{"compound": "Ti3NbSi2Ge2", "space_group": "Pm, no. 6", "method": "PET-MAD-S 1.6 (machine-learned potential)", "remark": "without LO-TO splitting", "highest-frequency Γ mode without LO–TO splitting [cm^-1]": 421}
{"compound": "Ca2N", "space_group": "R-3m, no. 166", "system": "external pressure of 1.5 GPa", "method": "DFT-LDA", "density of states N(E) averaged over approximately EF ± 0.2 eV [states/eV per atom]": 0.316, "Fermi-surface average of vF [10⁵ m/s]": 4.392}
{"compound": "Hf2BiKO6", "space_group": "Amm2, no. 38", "method": "RPBE", "remark": "doubtful", "electron effective mass m* [m₀]": 1.18}
{"compound": "AlV", "space_group": "P-6m2, no. 187", "method": "r2SCAN meta-GGA", "density of states N(E) averaged over approximately EF ± 0.2 eV [states/eV per atom]": 0.568, "Fermi-surface average of vF [10⁵ m/s]": 3.987}
{"compound": "SnSi3", "space_group": "P3m1", "method": "GFN1-xTB (tight binding)", "frequency of the lowest Γ-point optical mode (negative values denote imaginary frequencies) [cm^-1]": 55.55}
{"compound": "PtRu", "space_group": "P4/mmm, no. 123", "system": "(001) plane strained biaxially by +0.8%", "method": "DFT (PBEsol)", "atomic volume [A^3/atom]": 14}
{"compound": "KLiSnN2", "space_group": "P-4m2", "system": "+0.5% biaxial strain in the (100) plane", "method": "DFT (PBEsol)", "reciprocal of the direction-averaged inverse hole effective mass [m₀]": 1.842, "energy relative to the unstrained structure [meV atom⁻¹]": 0.238, "average in-plane normal stress (+ tensile, − compressive) [GPa]": 0.603}
{"compound": "NbHfC2", "space_group": "Fd-3m, no. 227", "method": "DFT (PBE)", "density of states N(E) averaged over approximately EF ± 0.4 eV [states/eV per atom]": 0.305, "configurational energy (P4/mmm ordering taken as zero) [meV atom⁻¹]": -17.70}
{"compound": "Bi3NiPt2Lu3", "space_group": "Imm2, no. 44", "method": "DFT (PBE)", "atomic volume [A^3/atom]": 24}
{"compound": "InAuNiZr2", "space_group": "Cmmm, no. 65", "method": "DFT (PBEsol)", "E_f [eV per atom]": -0.6}
{"compound": "Mg3PdNi8", "space_group": "P-4m2", "method": "revPBE", "density of states N(E) averaged over approximately EF ± 0.4 eV [states/eV per atom]": 0.990}
{"compound": "Si2GeSn", "space_group": "P-4m2", "system": "-1% uniaxial strain along [001]", "method": "MACE-MPA-0 (machine-learned potential)", "atomic volume [A^3/atom]": 24}
{"compound": "Mo4Se3Te5", "space_group": "Pm", "system": "+3% uniaxial strain along [010], other dimensions held", "method": "rVV10", "average distance from each atom to its closest neighbor [Å]": 2.708, "shortest bond length from Te to its first coordination sphere [Å]": 2.741, "largest Te–ligand distance in the first coordination shell [Å]": 2.849}
{"compound": "InAl3AsBi3", "space_group": "Cm, no. 8", "system": "(001) plane strained biaxially by +1.2%", "method": "MACE-MPA-0 (machine-learned potential)", "energy relative to the unstrained structure [meV atom⁻¹]": 1.534, "average in-plane normal stress (+ tensile, − compressive) [GPa]": 0.641}
{"compound": "Sc2MnFeO6", "space_group": "R3", "method": "rev-vdW-DF2+U", "density of states N(E) averaged over approximately EF ± 0.2 eV [states/eV per atom]": 0.368, "spin polarization around the Fermi energy [%]": -100, "highest spin moment of any atom [Bohr magnetons]": 4.205}
{"compound": "ordered Ga1.5Al0.5O3", "space_group": "Cm, no. 8", "method": "DFT (PBE)", "remark": "doubtful: it includes the strain energy of another functional's geometry", "E_f [eV per atom]": -2.1}
{"compound": "Ga2In4P3As3", "space_group": "Cm, no. 8", "method": "SCAN", "remark": "doubtful: it includes the strain energy of another functional's geometry", "E_f [eV per atom]": -0.3}
{"compound": "PbSnO2", "space_group": "P4mm, no. 99", "system": "(001) plane strained biaxially by -3%", "method": "PBE+D3(BJ)", "lattice parameter a [Å]": 3.801, "c [Å]": 5.018, "density ρ [g/cm3]": 8.196, "average distance from each atom to its closest neighbor [Å]": 2.226, "shortest bond length from Sn to its first coordination sphere [Å]": 2.188, "largest Sn–ligand distance in the first coordination shell [Å]": 2.188}
{"compound": "ordered Hf0.5Zr0.5NF", "space_group": "P-4m2, no. 115", "system": "+1% axial strain in the [110] direction", "method": "DFT (PBEsol)", "energy relative to the unstrained structure [meV atom⁻¹]": 1.308, "uniaxial stress σ (positive in tension) [GPa]": 4.150}
{"compound": "Ni6PtFe", "space_group": "P4/mmm, no. 123", "system": "uniaxial [100] strain of +3%, laterally clamped", "method": "DFT (PBEsol)", "density of states N(E) averaged over approximately EF ± 0.2 eV [states/eV per atom]": 1.284, "spin polarization around the Fermi energy [%]": -64.37, "highest spin moment of any atom [Bohr magnetons]": 2.833, "energy relative to the unstrained structure [meV atom⁻¹]": 9.156, "uniaxial stress σ (positive in tension) [GPa]": 8.764}
{"compound": "ordered Sn0.5Si0.5O2", "space_group": "P2, no. 3", "system": "(100) plane strained biaxially by +0.8%", "method": "MACE-MPA-0 (machine-learned potential)", "atomic volume [A^3/atom]": 15}
{"compound": "Ti6HfC2N5", "space_group": "R3m, no. 160", "system": "(0001) plane strained biaxially by -1.2%", "method": "DFT (PBEsol)", "density of states N(E) averaged over approximately EF ± 0.4 eV [states/eV per atom]": 0.322, "energy relative to the unstrained structure [meV atom⁻¹]": 5.140, "average in-plane normal stress (+ tensile, − compressive) [GPa]": -6.960}
{"compound": "Ga2ScBN4", "space_group": "P3m1, no. 156", "method": "HSE06 hybrid DFT", "calculated bandgap [eV]": 3.1}
{"compound": "Th2CeO6", "space_group": "Immm", "system": "-1.6% uniaxial strain along [001]", "method": "r²SCANh", "calculated min. direct gap [eV]": 3.113}